First-principles data

compound	functional	remark	result
YScO3 (110)/tetragonal MoO2 (100) interface	r2SCAN+rVV10	an idealized interface; this method failed its lab check	relaxed-ion inverse interface capacitance 0.8 m²/F; extra SiO₂-equivalent thickness with electronic and lattice screening 0.3 angstrom
Bi2TeO5 (100) with an Al4C3 (0001) overlayer	r2SCAN+rVV10 with HSE06 band edges	-	barrier height for holes going from Al4C3 to Bi2TeO5 2.53 eV; barrier height for electrons going from Bi2TeO5 to Al4C3 1.59 eV
RhBi on H-terminated diamond(111)	r2SCAN with HSE06 band edges	this method failed its lab check	φBn 4.81 eV; φBp 0.49 eV
RuAs2 (101) with a TiPtGe (100) overlayer	r2SCAN+rVV10 with HSE06 band edges	-	barrier height for holes going from TiPtGe to RuAs2 -0.04 eV; barrier height for electrons going from RuAs2 to TiPtGe 0.47 eV
AlP (110)/ZnSe (110) interface	r2SCAN+rVV10	-	ideal work of separation 1.67 J/m^2; shortest interatomic distance across the interface 2.33 angstrom; potential step due to the interface dipole 0.10 eV
In0.25Al0.125Ga0.625N/Ga0.375Al0.625N heterostructure on GaN(0001)	HSE06 with spin–orbit coupling	-	barrier height for electrons going from In0.25Al0.125Ga0.625N to Ga0.375Al0.625N 1.257 eV; calculated bandgap of In0.25Al0.125Ga0.625N 2.449 eV; calculated bandgap of Ga0.375Al0.625N 4.310 eV
Au/Ge (110) interface	DFT-r2SCAN	-	specific interface energy γi 0.59 J/m^2
1L-HfSe2 supported on TiS2	r2SCAN+rVV10 with HSE06 band edges	this method failed a lab check: a barrier's change between two contacts, against spectra	φBn 1.041 eV; φBp 0.095 eV
CuS2 (100)/K2MgH4 (001) interface	r2SCAN+rVV10	-	shortest interatomic distance across the interface 3.15 angstrom; interfacial dipole shift 1.52 eV
Ge/Ge0.78125Si0.21875 heterostructure on Si0.75Ge0.25(110)	HSE06 with spin–orbit coupling	-	barrier height for electrons going from Ge to Ge0.78125Si0.21875 -0.040 eV; barrier height for holes going from Ge to Ge0.78125Si0.21875 0.239 eV; calculated bandgap of Ge 0.432 eV; calculated bandgap of Ge0.78125Si0.21875 0.631 eV
crystalline Ru3Mo gate electrode on Al2O3	r2SCAN with HSE06 band edges	a learned potential made the glass; doubtful	φBp 3.977 eV
stack of two Sb monolayers	r2SCAN+rVV10	-	ideal work of separation 0.349 J/m^2; tangential stiffness 79.0 GPa/nm; interlayer gap d_gap (nucleus to nucleus) 2.434 angstrom